Formula  Symmetry  Case  Theory  Remark  Result
monoclinic hafnium oxide  -  nearest-neighbor F_{O}–La_{Hf} pair, charge -1, spin 1/2, on the O site with 3 Hf at a mean 2.08 Å, about C1 symmetry, nucleus: Hf with 7 O at 2.07 to 2.25 Å, 3.17 Å from the atom with the most spin  DFT-HSE06  this charge is never the stable one  atomic spin population (Voronoi partitioning) 0.177 electrons; net s-electron spin within the atom's projector augmented-wave sphere 0.001 electrons; site-projected net spin of p character (PAW sphere) 0.003 electrons; d-orbital spin population in the atom's PAW sphere 0.147 electrons
4H-silicon carbide  P63mc  point defect Cd_{Si}, 4H polytype, charge -1, spin 1/2, on the hexagonal site of Si, about C1 symmetry, nucleus: C with 4 Si at 1.87 to 1.89 Å, 2.87 Å from the atom with the most spin, mean of 2 alike  r2SCAN on HSE06 geometries  -  atomic spin population (Voronoi partitioning) 0.034 electrons